Calculated properties

Ba3HfZrTiO9 (space group P3m1) / PBEsol (remark: doubtful: the cell and its end members may not have kept one structure) / energy of mixing from Ba3HfZr2O9 and Ba3HfTi2O9 in the P-3m1 structure 0.286 meV/atom